Calculated properties

| crystal | symmetry | functional | result |
|---|---|---|---|
| Ba3 Ni1 O5 | #140 | r2SCAN+U | magnetisation 0.30 T; spin polarisation at Fermi level -100 % |
| beta-cesium lead bromide | - | r2SCAN+rVV10 | bulk over shear modulus 2.77; longitudinal sound speed 2.61 km/s; transverse sound speed 1.29 km/s; mean sound speed 1.45 km/s; Debye temperature 126 K; minimum lattice thermal conductivity 0.25 W/(m K) |
| Ge2 Li3 Na1 | #62 | DFT-r2SCAN | interband ε2 (0.5 eV) 4.2; interband ε2 (0.75 eV) 1.2; interband ε2 (1 eV) 8.3; interband ε2 (1.25 eV) 17; interband ε2 (1.5 eV) 8.7; interband ε2 (2 eV) 5.1 |
| Ba1 Mg1 P1 Sb1 Sr1 | #36 | r2SCAN+rVV10 shifted to the HSE06 gap | refractive index at long wavelengths 2.85; electronic permittivity 8.13; refractive index at 589 nm 3.39; birefringence at long wavelengths 0.052; birefringence at 589 nm 0.438; onset of direct absorption at 1 per μm 1.38 eV |
| Si3 Y1 | #63 | DFT-r2SCAN | elastic constant (C44) 66.9 GPa; elastic constant (C55) 82.9 GPa; elastic constant (C66) 65.6 GPa |
| SrZn2Al2 | I4/mmm | DFT-r2SCAN | shear modulus 30.5 GPa; Young's modulus 77.7 GPa; Poisson ratio 0.27; density 4.30 g/cm³; hydrostatic bulk modulus 57.1 GPa; universal anisotropy index 0.32 |
| Zr2Mn3Ir | R-3m | DFT-r2SCAN | states at the Fermi level 0.80 per eV per atom |
| N6 Sn1 Sr7 | #60 | DFT-r2SCAN | theoretical least direct gap with spin-orbit coupling 1.50 eV |
| F6 Mg1 Sb1 | #148 | DFT-r2SCAN | sizes of spin moments (with spin-orbit coupling, Sb) 0.17 μB |
| Rh5 Ti1 V2 | #55 | DFT-r2SCAN | states at the Fermi level per eV per atom of its element (Ti 3d) 0.44; states at the Fermi level per eV per atom of its element (V 3d) 1.69; states at the Fermi level per eV per atom of its element (Rh 4d) 0.55 |
| rhombohedral Bi2Se3 | R-3m | r2SCAN+rVV10 | electrons per atom (filled shells, Bi 6s) 2.0; band centre from the valence band top (filled shells, Bi 6s) -10.48 eV; electrons per atom (filled shells, Bi 6p) 2.3; electrons per atom (filled shells, Se 4p) 4.5; band centre from the valence band top (filled shells, Se 4p) -2.42 eV |
| Ag8SnSe6 | Pmn21 | r2SCAN shifted to the HSE06 gap | theoretical onset above band gap 0.12 eV; onset of direct absorption at 10 per μm 2.45 eV; direct absorption at 589 nm 6.9 per μm; efficiency of an ideal solar cell 0.5 μm thick by direct absorption 24.9 % |
| Al4 Ni15 Sb1 | #123 | DFT-r2SCAN | formation energy -0.36 eV per atom |
| Ba1 Cu2 Si1 | #59 | DFT-r2SCAN | field gradient Vzz (Ba) -12.2 ×10²¹ V/m²; field gradient's asymmetry (Ba) 0.01; quadrupole coupling size (Ba) 69.6 MHz; highest NQR line (Ba) 34.8 MHz; field gradient Vzz (Cu) 8.00 ×10²¹ V/m²; field gradient's asymmetry (Cu) 0.09 |
| Ag1 As1 Mo1 O6 | #163 | DFT-r2SCAN | field gradient Vzz (Ag) 0.46 ×10²¹ V/m²; field gradient's asymmetry (Ag) 0.00; field gradient Vzz (Mo) 6.03 ×10²¹ V/m²; field gradient's asymmetry (Mo) 0.00; quadrupole coupling size (Mo) 3.21 MHz; highest NQR line (Mo) 0.962 MHz |
| Au4 In7 La3 | #12 | DFT-r2SCAN | formation energy -0.69 eV per atom |